crystal & space group & functional & result \\
\hline
AlCd2CuSe4 & I-42m & PET-OMat-S (machine-learned potential) & shear modulus (Hill average) 20.06 GPa; Young's modulus (Hill average) 53.32 GPa; elastic constant C11 68.16 GPa; elastic constant C12 42.01 GPa; elastic constant C13 44.33 GPa; elastic constant C33 70.20 GPa \\
NaLiS & P42/mmc & DFT-PBEsol & shear modulus (Hill average) 14.24 GPa; Young's modulus (Hill average) 37.62 GPa; elastic constant C11 63.10 GPa; elastic constant C12 22.55 GPa; elastic constant C13 19.64 GPa \\